Calculations on tin-119 Mössbauer spectra of trigonal Cl6SnU (P-31c) with r2SCAN yield a δ_IS (Sn, rel. to CaSnO3 or SnO2) of 4.34 mm/s, a Sn Mössbauer ΔE_Q of 0.04 mm/s, an electric field gradient (EFG) V_zz at tin nuclei of -0.43 ×10²¹ V/m² and a Sn quadrupolar asymmetry parameter η_Q of 0.00.
Calculations on tin-119 Mössbauer spectra of hexagonal Co2SnTi (P63/mmc) with r2SCAN yield a δ_IS (Sn, rel. to CaSnO3 or SnO2) of 1.20 mm/s, a Sn Mössbauer ΔE_Q of 0.21 mm/s, an electric field gradient (EFG) V_zz at tin nuclei of -2.59 ×10²¹ V/m² and a Sn quadrupolar asymmetry parameter η_Q of 0.00.
Calculations on tin-119 Mössbauer spectra of cubic GaNiSn (F-43m) with r2SCAN yield a δ_IS (Sn, rel. to CaSnO3 or SnO2) of 1.69 mm/s and a Sn Mössbauer ΔE_Q of 0.00 mm/s.
With r²SCAN+rVV10, we obtain for tin-119 Mössbauer spectra of monoclinic CsGaS4Sn (P21/m) a δ_IS (Sn, rel. to CaSnO3 or SnO2) of 1.32 mm/s, a Sn Mössbauer ΔE_Q of 0.77 mm/s, an electric field gradient (EFG) V_zz at tin nuclei of -8.96 ×10²¹ V/m² and a Sn quadrupolar asymmetry parameter η_Q of 0.46.